SOGGA11 gives Al4NP2As in Pm, monoclinic a formation enthalpy of -0.72 eV/atom.

DFT-r2SCAN gives BaMgZnSe3 (barium magnesium zinc selenide) in Cmcm, orthorhombic a hole effective mass m_h* harmonically averaged over directions of 0.513 m_e and a highest Γ-point phonon frequency of the simulation cell of 263.8 cm⁻¹.

WC predicts that the V-Au compound V2Au in C2/m, monoclinic has a density of states N(E) averaged over approximately E_F ± 0.2 eV of 0.987 states/eV per atom.

DFT-PBEsol predicts that HfTi3P2 (hafnium titanium phosphide) in I4mm, tetragonal has a ρλ perpendicular to the c-axis of 11.02 10⁻¹⁶ Ω m², a ρ_0λ along c of 36.95 10⁻¹⁶ Ω m², an isotropic Poisson ratio (VRH) of 0.270, a polycrystalline P-wave velocity of 6.366 km s⁻¹, a transverse sound velocity v_t of the polycrystalline aggregate of 3.573 km s⁻¹ and a θ_D from elastic constants of 479.9 K.

DFT-PBEsol gives SrMgSi3 (strontium magnesium silicide) in I-4m2, tetragonal an electrical resistivity at 300 K of 39.5 micro-ohm cm.

DFT-HSE06 predicts that Ru2CuAl3 in Cmmm has a formation enthalpy of -0.77 eV/atom.

TM gives YScSi in I4/mmm (remark: doubtful: it includes the strain energy of another functional's geometry) a formation enthalpy of -0.74 eV/atom.

r2SCAN+rVV10 gives Lu2ZrO5 (lutetium zirconium oxide) in C2/c, monoclinic an electron band mass of 2.05 m_e.

DFT-PBEsol gives the Y-Pt-Cu-Al compound Y2PtCuAl4 in Amm2, orthorhombic (in the unit cell of Sc2PtCuAl4) an electron-phonon coupling parameter of 0.232 and an electron mean free path λ (300 K) of 12.18 nm.

DFT-HSE06 predicts that the Ba-Mg-Cd compound BaMgCd in P-6m2, hexagonal has an atomic volume of 35.8 Å³/atom.

r2SCAN+rVV10 predicts that InGeCrF6 in P3, trigonal (-1.5% [11-20] uniaxial strain) (remark: doubtful) has a largest single-site spin moment (m_max) of 2.511 Bohr magnetons, a strain energy of 0.617 meV atom⁻¹ and a stress along the uniaxial loading direction (positive for tension) of -0.833 GPa.

DFT-r2SCAN gives Sc2InGaN4 (scandium indium gallium nitride) in R3m, rhombohedral (remark: without LO-TO splitting) a highest Γ-point phonon frequency of 655 cm⁻¹.

SevenNet-0 (machine-learned potential) predicts that K2AlH5 (potassium aluminum hydride) in P4/mmm, tetragonal has an atomic volume of 15.4 Å³/atom.

DFT-PBEsol gives LaLuCu2O2S2 in P4mm a θ_D from elastic constants of 279.7 K.

DFT-PBEsol gives the Ru-Al-In compound Ru4Al3In9 in P1, triclinic (remark: without LO-TO splitting) a highest Γ-point phonon frequency of 358 cm⁻¹.

DFT (LDA) gives Sn3GeS8 in C2, monoclinic (remark: doubtful: it relaxed to a cell whose proportions differ from the given one's by over 8%) a bulk modulus B_0 of 24 GPa.

DFT-HSE06 gives titanium aluminum carbide 312 MAX phase an atomic volume of 12.5 Å³/atom.

DFT-PBEsol predicts that Ca3Al2Se6 in R3 (remark: doubtful) has a hole effective mass m_h* harmonically averaged over directions of 2.084 m_e.

rVV10 gives WMo2O8 (tungsten molybdenum oxide) in P-3m1, trigonal (biaxially strained by +1.5% in the (0001) plane) a density of states N(E) averaged over approximately E_F ± 0.4 eV of 0.313 states/eV per atom, a strain energy of 2.909 meV atom⁻¹ and a mean in-plane normal stress in the tension-positive convention of 1.999 GPa.

DFT-HSE06 predicts that PtSe in R3m has a theoretical electronic band gap of 0.00 eV.

DFT-r2SCAN gives Pb4SSe3 in R3m a crystallographic density D_x of 6.135 g cm⁻³, a mean nearest-neighbour (NN) spacing of 2.810 Å, a unit cell dimension a of 4.128 Å, a unit-cell parameter c of 60.41 Å and an average distance from the Pb site to its 4 nearest neighbors of 2.994 Å.

vdW-DF-cx predicts that CsNaH2I4 in I422, tetragonal has an atomic volume of 35.5 Å³/atom.

HISS predicts that Cs2TeS2 in Cmc21, orthorhombic has a theoretical electronic band gap of 2.53 eV.

DFT-r2SCAN gives RbAlS2 (rubidium aluminum sulfide) in C2/c, monoclinic an average nearest-neighbor distance around Rb (CN = 8) of 3.586 Å.

PET-OMat-S (machine-learned potential) predicts that the Co-Nb-V compound Co4Nb3V in I4/mmm, tetragonal has a bulk modulus B_0 of 196 GPa.

DFT-HSE06 gives LiNi2IO6 in R3, rhombohedral a theoretical E_g^dir of 3.823 eV and a largest single-site spin moment (m_max) of 1.745 Bohr magnetons.

GFN1-xTB (tight binding) gives SnMo3S2Se6 in P3m1, trigonal (remark: doubtful: it relaxed to a cell whose proportions differ from the given one's by over 8%; without LO-TO splitting) a highest Γ-point phonon frequency of 348 cm⁻¹.

rVV10 gives α-As2Te3 in C2/m (-4.5% uniaxial strain along [001], other dimensions held) a strain energy of 9.206 meV atom⁻¹ and a stress along the uniaxial loading direction (positive for tension) of -2.254 GPa.

DFT-HSE06 predicts that the Ba-Sr-Hg-In compound BaSr3Hg4In4 in Pm, monoclinic has a formation enthalpy of -0.54 eV/atom.

DFT-r2SCAN predicts that BaNi2Sn2O7 in I4/mmm (remark: not the ground state) has a lowest zone-center optical phonon frequency (negative if imaginary) of 106.6 cm⁻¹.

optB88-vdW predicts that Ca2AlSi (calcium aluminum silicide) in Amm2, orthorhombic has a density of states N(E) averaged over approximately E_F ± 0.2 eV of 0.348 states/eV per atom and a Fermi velocity averaged over the Fermi surface of 3.929 10⁵ m/s.

AM05 predicts that CaCoGeSi2 in I4mm (remark: doubtful: it includes the strain energy of another functional's geometry) has a formation enthalpy of -0.52 eV/atom.